Within rev-vdW-DF2//r²SCAN+rVV10, the reaction EtI → C2H4I* + H* (by C-H scission, with the H going to the surface's N; EtI = iodoethane) on clean TiN(100) (1.16 nm² of surface per supercell) (remark: not checked against measurements) is found to have a reaction energy from the separated reactants to the adsorbed products of 0.33 eV.